DFT results

r2SCAN+U+rVV10 predicts that monoclinic VF<sub>4</sub> (vanadium tetrafluoride) [#14] has an elastic constant C<sub>44</sub> of 66.9 GPa, an elastic constant C<sub>55</sub> of 24.2 GPa, an elastic constant C<sub>66</sub> of 25.5 GPa, an elastic constant C<sub>15</sub> of -6.9 GPa, an elastic constant C<sub>25</sub> of -5.3 GPa and an elastic constant C<sub>35</sub> of -16.5 GPa.
r2SCAN + spin-orbit coupling gives CrPd6Cu [P4/mmm] a MAE per unit volume of -0.46 MJ/m³ and a magnetocrystalline energy of -0.33 meV per magnetic atom.